{"formula": "(001) face of silicon (2×1 structure, rest of the surface covered with H)", "case": "band of the symmetric Ge-H stretch of GeH3 bonded to Ge (2 modes per cell) at the reacting site after the step Ge2H6(g) → GeH3* + GeH3* (at neighbouring atoms of two dimers in one row (bare Ge and bare Ge)), 2.4 nm² per periodic cell", "xc": "rev-vdW-DF2", "remark": "the product may have lower forms", "ω_harm (intensity-weighted mean) [cm-1]": 2036}
{"formula": "one Sn atom on free-standing monolayer 1T-HfS2 with two S vacancies, one in each face and as close as they can be", "case": "where it lands", "xc": "r2SCAN+rVV10", "QTAIM charge of Sn [e]": -0.41, "nearest-neighbor Sn–Hf distance [Å]": 3.04}
{"formula": "wurtzite gallium nitride", "sg": "P63mc, #186", "case": "sulfur incorporated on the nitrogen sublattice, q = +1, without phonon-carrier scattering, orientational average", "xc": "r2SCAN + T-matrix and Boltzmann transport", "remark": "this method missed its lab check on dopants that give free carriers; the defect's scattering is probably a little low", "concentration of defects at which the phonon thermal conductivity at 300 K falls by 10% [cm⁻³]": 1.6e+19, "concentration of defects at which the phonon thermal conductivity at 300 K falls by 50% [cm⁻³]": 2.9e+20}
{"formula": "bare a-HfO2 slab", "case": "reaction Hf(acac)2* + Hacac(g) → Hf(acac)3* + H* (on O) at a top Hf atom (originally bonded to 5 O), 1.19 nm² slab cell", "xc": "r2SCAN+rVV10", "remark": "not checked against measurements; a state may be metastable; crowded by its periodic images; one patch of a glass that a learned potential made", "reaction energy ΔE for taking up the ligand [eV]": -1.24}
{"formula": "amorphous In-Ga-Zn oxide (In:Ga:Zn = 3:1:2)", "case": "Ga atom (bonded to 5 O; to 4 O without the defect; 3.03 Å from the defect) at an O vacancy holding two H (charge 0; as two H on metals; the missing O was bonded to 2 In, 1 Ga and 1 Zn; nearest metals In at 2.1 Å, In at 2.1 Å, Ga at 2.3 Å, Zn at 2.8 Å and Ga at 3.3 Å)", "xc": "HSE06 on r2SCAN geometries", "remark": "such values missed their lab check; a learned potential made the glass; includes a lasting rearrangement of the glass", "⁷¹Ga quadrupole coupling C_Q (eQV_zz/h) [MHz]": 23.2}
{"formula": "NaAlSi", "sg": "P4/nmm, #129", "case": "r2SCAN-relaxed structure", "xc": "LAK + Boltzmann transport with a constant mean free path", "remark": "the same calculation in r2SCAN missed its lab check; so anisotropic that a polycrystal's value can lie far from the mean", "1/(e·abs(mean RH)) at 295 K [×10²² cm⁻³]": 0.0282, "Hall mobility per nm of mean free path at 295 K [cm2/V·s]": 19.7}
{"formula": "the gas-phase silylation TiCpCl3 + Si2H6 → Ti(SiH3)CpCl2 + SiH3Cl", "xc": "ωB97M-V//ωB97X-D3(BJ)", "remark": "not checked against measurements", "H(products) − H(reactants) at 298 K [kJ mol⁻¹]": 34.1, "Gibbs free energy of reaction at 100 °C and 1 bar [kJ mol⁻¹]": 39.8, "Gibbs free energy of reaction at 200 °C and 1 bar [kJ mol⁻¹]": 41.8, "Gibbs free energy of reaction at 300 °C and 1 bar [kJ mol⁻¹]": 43.9, "Gibbs free energy of reaction at 400 °C and 1 bar [kJ mol⁻¹]": 46.1}
{"formula": "bare Cu(111)", "case": "reaction Hf(NMe2)4 → Hf(NMe2)3* + NMe2* (Hf(NMe2)4 = tetrakis(dimethylamido)hafnium) at a full inhibitor layer of ethanol (bound by EtOH → C2H5O* + ½ H2; 4.7 per nm²), 1.48 nm² cell, gas at 10 Pa", "xc": "transition-state theory on optB88-vdW//r2SCAN+rVV10", "remark": "not checked against measurements; from a constrained structure, not a true saddle; includes a rearrangement of the surface; the inhibitors move aside, over an unknown barrier; with estimated vibrations", "log10 of the rate constant from the adsorbed state in s⁻¹ at 250 °C": -1.6}
{"formula": "zircon-type ZrSiO4", "case": "silicon vacancy, charge -3, spin 1/2, about Cs symmetry, nucleus: O with 2 Zr at 2.06 to 2.15 Å and 1 O at 2.23 Å, with the most spin", "xc": "HSE06", "remark": "this charge is never the stable one", "smallest-magnitude principal value of the ¹⁷O hyperfine tensor [MHz]": 65.4, "¹⁷O principal hyperfine coupling constant (middle by magnitude) [MHz]": 67.7, "principal component of A(¹⁷O) with the largest absolute value [MHz]": -325, "core spin-polarisation contribution to A_iso(¹⁷O) [MHz]": 112}
{"formula": "Al (aluminum)", "sg": "Fm-3m, #225", "case": "free-standing [100] NW (diameter 2.35 nm), temperature 300 K, axial current flow, 109 atoms in the 1D unit cell", "xc": "PBEsol on rescaled r2SCAN geometries", "remark": "not checked against measurements; the k-mesh may miscount a channel", "ballistic conductance at E − EF = -0.2 eV [G₀]": 64.7, "ballistic conductance at E − EF = -0.1 eV [G₀]": 64.7, "ballistic conductance at E − EF = +0.1 eV [G₀]": 62.7, "ballistic conductance at E − EF = +0.2 eV [G₀]": 59.3}
{"formula": "O transfer from adsorbed MoO2Cl2 to the Mo/Si-terminated tetragonal MoSi2(110) surface to give MoOCl2* and O*", "xc": "harmonic transition-state theory on optB88-vdW//rev-vdW-DF2", "remark": "the same calculation in rev-vdW-DF2 missed its lab check on barriers; it probably has a faster way to split", "log₁₀ of the forward rate constant kf (s⁻¹) at 200 °C": 8.9, "log₁₀ of the forward rate constant kf (s⁻¹) at 300 °C": 9.6, "log₁₀ of the forward rate constant kf (s⁻¹) at 400 °C": 10.1, "log10 of the reverse reaction rate per site in s⁻¹ at unit coverages and 300 °C": 6.8, "log10 of the reactive sticking probability at 300 °C": 0.0}
{"formula": "reactant complex of the gas-phase reaction Hf(CH3O)3Cp + SiH(OSiH3)3 → Hf(Si(OSiH3)3)(CH3O)2Cp + CH3OH", "case": "singlet; second reactant: a molecular model of a hydride; surface modeled: silica", "xc": "PW6B95-D3(BJ)//ωB97X-D3(BJ)", "remark": "not checked against measurements", "ΔH_298 with respect to the isolated reactants [kJ mol⁻¹]": -57.2}
{"formula": "an isolated pair of neutral N and Au atoms", "case": "lowest electronic state found, classical scattering by the repulsive part of the potential, by centre-of-mass energy", "xc": "scalar-relativistic LDA", "remark": "not checked against measurements", "momentum-transfer cross section at 100 eV [Å²]": 2.80, "momentum-transfer cross section at 300 eV [Å²]": 1.73, "momentum-transfer cross section at 1000 eV [Å²]": 0.907, "momentum-transfer cross section at 3000 eV [Å²]": 0.433}
{"formula": "the bcc Mo(110) / B20 PtAl(001) junction", "case": "listed from the bottom up, matched at 20:6 surface cells, strained by up to 1%, each crystal's close-packed rows turned from the last one's by 6°", "xc": "r2SCAN", "remark": "an idealized interface", "interlayer distance, lower Mo to upper PtAl [Å]": 2.57, "minimum Mo–Al distance across the lower Mo/upper PtAl interface [Å]": 2.55, "minimum Mo–Pt distance across the lower Mo/upper PtAl interface [Å]": 2.58}
{"formula": "monoclinic ZrO2", "sg": "P21/c", "case": "H on O's site, threefold O site, charge +1, no free-carrier scattering, 1e20 defects/cm³, averaged over directions", "xc": "r2SCAN + T-matrix and Boltzmann transport", "remark": "this method missed its lab check on dopants that give free carriers; the defect's scattering is probably a little low; the host's anharmonic force constants fit less well than usual", "lattice thermal conductivity κL at 200 K [W/(m·K)]": 15.7, "lattice thermal conductivity κL at 400 K [W/(m·K)]": 7.64, "lattice thermal conductivity κL at 600 K [W/(m·K)]": 5.30}
{"formula": "Al(CH2CHCH2)Cl2* → Al(CH2CHCH2)Cl* + Cl* on Al/Ni-terminated NiAl(110)", "xc": "optB88-vdW//rev-vdW-DF2", "remark": "the same calculation in rev-vdW-DF2 missed its lab check; the top lies below the separated reactants or products", "activation energy (Ea) relative to the adsorbed reactant state [eV]": 0.36, "Ea,app (from the gas-phase reactant) [eV]": -1.59}
{"formula": "isolated system of one neutral barium atom and one neutral gold atom", "case": "lowest-energy state found, with respect to the isolated atoms", "xc": "scalar-relativistic LDA", "remark": "not checked against measurements", "interatomic potential energy U(r) at r = 0.4 Å [eV]": 9177.0, "interatomic potential energy U(r) at r = 0.45 Å [eV]": 6422.5, "interatomic potential energy U(r) at r = 0.5 Å [eV]": 4648.5, "interatomic potential energy U(r) at r = 0.6 Å [eV]": 2580.4, "interatomic potential energy U(r) at r = 0.7 Å [eV]": 1485.4, "interatomic potential energy U(r) at r = 0.8 Å [eV]": 896.8}
{"formula": "amorphous In-Ga-Zn-O (In:Ga:Zn = 10:1:1)", "case": "O atom (bonded to 3 In; 3.21 Å from the defect) at interstitial H (charge -1; as a hydroxyl; nearest metals Ga at 2.4 Å, In at 2.8 Å, In at 3.0 Å, In at 3.1 Å and In at 3.1 Å)", "xc": "LAK on r2SCAN geometries", "remark": "such values missed their lab check; a learned potential made the glass; metals trap two of the electrons, and in HSE06 such forms are almost never as stable as charge +1; includes a lasting rearrangement of the glass", "NQCC C_Q for ¹⁷O [MHz]": 4.56}
{"formula": "reaction [PtCl5(OH)]²⁻ + Cl⁻ + H⁺ ⇌ [PtCl6]²⁻ + H2O in aqueous solution", "xc": "ωB97M-V/C-PCM//B3LYP-D4 with no outer waters and a literature proton hydration energy", "remark": "not checked against measurements, and ωB97M-V/SMD's mean absolute error on binding constants is 8.1 log units", "log_10 K (25 °C)": 8.3}
{"formula": "Ta solute at the (11-24)[1-100] STGB in hcp Ru", "case": "occupying Ru lattice sites, 1.55 solutes per nm²", "xc": "LAK + Landauer transport", "remark": "the same calculation in r2SCAN missed its lab check on pure metals' clean boundaries; may not be converged", "segregation-induced change in GB specific resistance [fΩ m²]": 0, "specific resistance [fΩ m²]": 0.749, "mean electron reflection probability [%]": 57.0, "G/A (Landauer) [×10¹⁵ S/m²]": 0.7609}
{"formula": "gas-phase reaction ZrMe4 + H2O → ZrMe3(OH) + CH4", "xc": "CCSD(T)//PBE0-D3(BJ)", "remark": "not checked against measurements", "molar enthalpy of reaction, Δ_rH_m, at 298 K [kJ mol⁻¹]": -188.6}
{"formula": "gaseous Rh(MeCp)(C2H4)", "case": "name: (ethylene)(methylcyclopentadienyl)rhodium", "xc": "binary-encounter-Bethe (BEB) theory on Hartree-Fock orbitals with an ωB97M-V threshold", "remark": "not checked against measurements; Hartree-Fock's electronic state may differ from DFT's", "maximum total EI cross section [Å²]": 24.5, "incident electron energy at maximum ionization cross section [eV]": 75}
{"formula": "bare GaAs(110)", "case": "surface As atom (bonded to H and 3 Ga; 0.4 Å below the adsorbate-free surface's top heavy atom) beside reacted HCl (split into Cl (on Ga) and H (on As)), coverage 0.74 per nm²", "xc": "r2SCAN ΔSCF on r2SCAN+rVV10 geometries", "remark": "its lab check passed, but had no case like this; its calibration, in a metal, may not carry over; other products may be lower", "As 3d5/2 BE (vs. E_vac of the adsorbate-free surface, one-point calibration to experiment) [eV]": 46.53}
{"formula": "gas-phase dissociation GeH3(NHMe) → GeH3 + NHMe", "xc": "CCSD(T)//ωB97X-D3(BJ)", "remark": "not checked against measurements", "BDE at 0 K [eV]": 3.31}
{"formula": "gas-phase DEA reaction HfCl3(NiPr2) + e⁻ → HfCl2(NiPr2) + Cl⁻", "xc": "B2GP-PLYP-D3(BJ)//ωB97X-D3(BJ)", "remark": "not checked against measurements", "thermodynamic threshold energy at 0 K [eV]": 1.94}
{"formula": "amorphous In-Ga-Zn-O (In:Ga:Zn = 3:1:1)", "case": "O atom (neighbours Ga at 1.94 Å (which has 5 O), Zn at 1.99 Å (4 O), Zn at 2.11 Å (5 O), In at 2.13 Å (4 O); 3.24 Å from the defect) at an O vacancy (charge +1; the missing O was bonded to 3 In; nearest metals In at 1.9 Å, In at 2.1 Å, In at 2.7 Å, Zn at 3.2 Å and In at 3.6 Å)", "xc": "HSE06 on r2SCAN geometries", "remark": "not checked against measurements; a learned potential made the glass; this form is never the stable one in HSE06", "A_iso(¹⁷O) [MHz]": -26.8, "smallest-magnitude principal value of the ¹⁷O hyperfine tensor [MHz]": -12.8, "principal ¹⁷O hyperfine coupling constant of intermediate magnitude [MHz]": -13.0, "principal value of A(¹⁷O) with the largest magnitude [MHz]": -54.7}
{"formula": "reaction Ir(acac)(CO)2(g) + 12 O3(g) → Ir(s) + 7 CO2(g) + 3/2 H2(g) + 12 O2(g) + 2 H2O(g)", "case": "acac: acetylacetonate", "xc": "ωB97M(2) with measured sublimation enthalpies", "remark": "the same calculation in ωB97M-V missed its lab check", "ΔHr at 298 K [eV]": -47.82}
{"formula": "an extra Be atom in amorphous Al2O3", "case": "charge 0, mean over cells' lowest sites", "xc": "DD-PBE0 on r2SCAN geometries", "remark": "not checked against measurements; a learned potential made the glass", "E_sol (ref. free Be atom) [eV]": -2.94}
{"formula": "the (11-21) twin boundary in WC-type MoP", "xc": "PBEsol", "remark": "not checked against measurements", "specific grain boundary energy [J m⁻²]": 1.013}
{"formula": "rutile germania", "case": "nitrogen–vacancy defect pair (N_O–V_O), charge state -1", "xc": "r2SCAN", "QTAIM charge of a single O atom 2.6 Å away from the defect centre [e]": -1.28, "QTAIM charge of a single O atom 2.7 Å away from the defect centre [e]": -1.30, "QTAIM charge of a single Ge atom 2.7 Å away from the defect centre [e]": 2.51, "QTAIM charge of a single O atom 2.9 Å away from the defect centre [e]": -1.28, "QTAIM charge of a single Ge atom 2.9 Å away from the defect centre [e]": 1.94, "QTAIM charge of a single O atom 3.3 Å away from the defect centre [e]": -1.29}
{"formula": "Lu5Au2Te2", "sg": "Cmce, #64", "case": "r2SCAN-relaxed structure, b < c < a", "xc": "r2SCAN with spin–orbit coupling + Boltzmann transport with a constant relaxation time", "remark": "the same calculation in r2SCAN missed its lab check on Hall coefficients for a constant mean free path; without dispersion, so weakly bound layers or chains may lie too far apart; so anisotropic that a polycrystal's value can lie far from the mean", "ordinary RH at 295 K (H ∥ a, low-field limit, negative if electron-like) [×10⁻¹⁰ m³/C]": 2.41, "low-field ordinary Hall constant at 295 K for a field applied along the b direction (positive if hole-like) [×10⁻¹⁰ m³/C]": -35.4, "ordinary part of the weak-field Hall coefficient at 295 K for H//c (RH < 0 if electron-like) [×10⁻¹⁰ m³/C]": 4.85, "ordinary RH at 295 K (low-field limit, directional average, negative if electron-like) [×10⁻¹⁰ m³/C]": -9.40}
{"formula": "perovskite SrTiO3/BaZrO3 (001) superlattice", "case": "1 and 1 cation planes in turn, stress-free, space group Pc, pseudocubic axes a ≤ b, single domain at 0 K and fixed strain", "xc": "LDA", "remark": "the same calculation in r2SCAN+rVV10 missed its lab check; the cell is polar, so this may be a frozen ferroelectric's response; omits the quantum motion that keeps real SrTiO3 non-polar", "out-of-plane dielectric constant between fields of ±1 MV/cm": 48.7, "polarization induced by 1 MV/cm (normal to the layers, in the stiffer sense) [μC/cm²]": 4.14, "energy density stored at 1 MV/cm (normal to the layers, in the stiffer sense) [J/cm³]": 2.05, "polarization induced by 1 MV/cm (normal to the layers, in the softer sense) [μC/cm²]": 4.31, "energy density stored at 1 MV/cm (normal to the layers, in the softer sense) [J/cm³]": 2.19}